Simulation summary

r2SCAN on HSE06 geometries run on wurtzite AlN [P63mc], Ca on Al's site next to a vacancy of N, charge +1, spin 1/2, about Cs symmetry, nucleus: Al with 3 N at 1.82 to 1.84 Å, 3.75 Å from the atom with the most spin (remark: the isotropic part lacks core polarization) finished: ²⁷Al isotropic hyperfine coupling constant = -4.68 MHz, b(²⁷Al) = (A∥ − A_iso)/2 = 2.15 MHz
HSE06 run on alpha-Al₂O₃, chlorine atom occupying an oxygen lattice site next to a germanium atom occupying an aluminum lattice site, charge -1, spin 1/2, about C1 symmetry, nucleus: Al with 5 O at 1.80 to 1.99 Å and 1 Cl at 2.12 Å, 4.4 Å from the atom with the most spin (remark: the isotropic part lacks core polarization) finished: ²⁷Al isotropic hyperfine coupling constant = 15.4 MHz, b(²⁷Al) = (A∥ − A_iso)/2 = 1.13 MHz